crystal & symmetry & system & theory & result \\
\hline
YInSc$_{2}$O$_{6}$ & R32 & - & GGA-PBEsol & lattice constant a 5.556 Å; lattice constant c 13.72 Å; density 5.294 g/cm³; mean distance to the nearest neighbour 2.067 Å; shortest distance from Y to its first shell of neighbours 2.141 Å; longest distance from Y to its first shell of neighbours 2.141 Å \\
YSc4GaN6 & Cm & +0.5% biaxial strain in the (100) plane & r²SCAN & electron effective mass 0.30 m_e \\
BaAl$_{2}$TiO$_{6}$ & I$\bar{4}$2m & - & GGA-PBEsol & hole mass (harmonic mean over directions) 1.106 m_e \\
Sn2CdZnO4 & P4/mmm & - & optB88-vdW & density of states within about 0.2 eV of the Fermi level 0.182 states/eV per atom \\
ordered Hf$_{0.2}$Zr$_{0.8}$O$_{2}$ & I4/m & - & LDA & electron effective mass 0.77 m_e \\
Zr$_{4}$GeO$_{10}$ & Immm & - & SevenNet-l3i5 (machine-learned potential) & lowest optical phonon at the zone centre (negative if imaginary) -274.5 cm⁻¹ \\
SrPbSn2O6 & I-42m & - & vdW-DF2 & electron effective mass 0.42 m_e \\
Tm$_{2}$Fe$_{12}$P$_{7}$ & P$\bar{6}$ & - & GGA-PBE & volume 11.9 Å³/atom \\